First-principles data

aluminum tungsten oxide (Al2WO6) (P-31m), -3.6% equibiaxial strain in (0001), other strain components zero | r²SCAN+D3(BJ)-ATM (remark: without LO-TO splitting) | top zone-centre optical mode: 968 1/cm